We ran revTPSS on NiAs-type SnPt and found that its density of states within about 0.2 eV of the Fermi energy is 0.352 states/eV per atom and its average vF is 10.11 10⁵ m/s.
We ran BLYP on Ga₂Ni₂MgLa [P3̄m1, No. 164] (under 9 GPa pressure) and found that its density of states within about 0.2 eV of the Fermi energy is 0.610 states/eV per atom.
We ran DFT (LDA) on AlMg₃ [Fm3̄m, No. 225] and found that its density of states within about 0.2 eV of the Fermi energy is 0.394 states/eV per atom and its average vF is 11.52 10⁵ m/s.
When Co5Ga [Cmmm] is calculated with N12, the density of states within about 0.2 eV of the Fermi energy is 1.369 states/eV per atom, the spin polarisation of the electronic states near the Fermi level is -65.06 % and the highest spin magnetic moment among all atomic sites is 1.342 Bohr magnetons.
We ran PBEsol+SOC on ZnCdAu₂ [P4/mmm, No. 123] and found that its density of states within about 0.2 eV of the Fermi energy is 0.250 states/eV per atom.
We ran DFT-PBEsol on V2CuCS2 [P3m1] and found that its density of states within about 0.2 eV of the Fermi energy is 0.447 states/eV per atom, its modulus of rigidity (Hill average) is 82.20 GPa, its E_VRH is 213.4 GPa, its C11 is 267.9 GPa, its C12 is 96.89 GPa and its C13 is 136.3 GPa.
We ran AM05 on IrNbTi₂ [Ama2, No. 40] and found that its density of states within about 0.2 eV of the Fermi energy is 1.039 states/eV per atom.
We ran hybrid DFT (HSE06) on CoV₃Hf₂ [R3̄m, No. 166] and found that its density of states within about 0.2 eV of the Fermi energy is 0.289 states/eV per atom, its modulus of rigidity (Hill average) is 72.49 GPa, its E_VRH is 192.0 GPa, its C11 is 263.2 GPa, its C12 is 120.9 GPa and its C13 is 151.7 GPa.